Calculated properties

## CsCaBr₃ (cesium calcium bromide) [Cmcm], (1 0 0) slab, 6.4 Å slab
HSE06 results
surface energy: 0.26 J/m²

## Zn₄Rh₂Mg₃ (1 0 0) surface [C2/m], 12.5 Å slab
PBEsol results
surface energy: 1.55 J/m²